{"compound": "Li3SrMnN3", "space_group": "R-3", "method": "r2SCAN meta-GGA", "stiffness matrix element C15 [GPa]": -2.1}
{"compound": "FeSnIrO6", "space_group": "P-31c", "method": "r²SCAN+U", "stiffness matrix element C11 [GPa]": 329, "stiffness matrix element C12 [GPa]": 174, "stiffness matrix element C13 [GPa]": 131, "stiffness matrix element C33 [GPa]": 210, "stiffness matrix element C44 [GPa]": 92.1, "stiffness matrix element C15 [GPa]": -12.0}
{"compound": "CrV3Se6", "space_group": "P-1", "method": "r2SCAN meta-GGA", "stiffness matrix element C44 [GPa]": 40.8, "stiffness matrix element C55 [GPa]": 40.7, "stiffness matrix element C66 [GPa]": 40.8, "stiffness matrix element C14 [GPa]": 1.5, "stiffness matrix element C15 [GPa]": 3.4, "stiffness matrix element C16 [GPa]": 3.6}
{"compound": "LaMnN2", "space_group": "P1", "method": "r2SCAN meta-GGA", "stiffness matrix element C45 [GPa]": 2.9, "stiffness matrix element C46 [GPa]": 2.5, "stiffness matrix element C56 [GPa]": 0.9}
{"compound": "BaSr8Ca4", "space_group": "I4/m", "method": "r2SCAN meta-GGA", "stiffness matrix element C11 [GPa]": 27.3, "stiffness matrix element C12 [GPa]": 1.3, "stiffness matrix element C13 [GPa]": 12.2, "stiffness matrix element C33 [GPa]": 15.1, "stiffness matrix element C44 [GPa]": 13.2, "stiffness matrix element C66 [GPa]": 5.0}
{"compound": "Fe2Ni8Pd", "space_group": "C2/m", "method": "r2SCAN meta-GGA", "stiffness matrix element C11 [GPa]": 332, "stiffness matrix element C12 [GPa]": 176, "stiffness matrix element C13 [GPa]": 115, "stiffness matrix element C22 [GPa]": 266, "stiffness matrix element C23 [GPa]": 169, "stiffness matrix element C33 [GPa]": 330}
{"compound": "Sc4Au3Zn", "space_group": "R-3m", "method": "r2SCAN meta-GGA", "stiffness matrix element C11 [GPa]": 172, "stiffness matrix element C12 [GPa]": 81.1, "stiffness matrix element C13 [GPa]": 68.7, "stiffness matrix element C33 [GPa]": 171, "stiffness matrix element C44 [GPa]": 38.2, "stiffness matrix element C14 [GPa]": -13.8}
{"compound": "C4H10Cl4O2W", "space_group": "Cc", "method": "r²SCAN+rVV10", "stiffness matrix element C46 [GPa]": -2.2}